Crystal; Space group; System; Functional; Remark; Isotropic ³¹P hyperfine coupling a [MHz]; Axial ³¹P hyperfine coupling b (A∥ = a + 2b) [MHz]
zinc blende GaP; -; Ge incorporated on the P sublattice (GeP), charge 0, spin 1/2, about C1 symmetry, nucleus: P with 4 Ga at 2.36 to 2.39 Å, 3.81 Å from the atom with the most spin; DD-PBE0 on HSE06 geometries; "sensitive to the k-mesh; the isotropic part lacks core polarization"; 23.9; 19.5
zinc blende InP; F-43m; In-on-P antisite defect (InP), charge -1, spin 1/2, about Cs symmetry, nucleus: P with 4 In at 2.54 to 2.57 Å, 4.32 Å from the atom with the most spin; DFT-HSE06; the isotropic part lacks core polarization; 45.4; 13.4